Computed values

- tetragonal Tm₂CdGe₂ (P4/mbm), electron transport: r2SCAN + spin-orbit coupling (remark: The undoped crystal's own electrons and holes change the coefficient by 10 μV/K or more up to 10²¹ per cm³ at 300 K, up to 10²¹ at 600 K and up to 10²¹ at 900 K, and the second set's often at heavier doping and lower temperature too. Those values, of which some even have their sign reversed, hang on the overlap, and on giving electrons and holes the same relaxation time. r2SCAN can close a real gap. In the DFT code and without spin-orbit coupling, HSE06 gives these bands no gap) thermopower S with 1e+18 carriers/cm³ at 900 K 7 μV K⁻¹, thermopower S with 1e+19 carriers/cm³ at 900 K 7 μV K⁻¹, thermopower S with 1e+20 carriers/cm³ at 900 K 7 μV K⁻¹, thermopower S with 1e+21 carriers/cm³ at 900 K 8 μV K⁻¹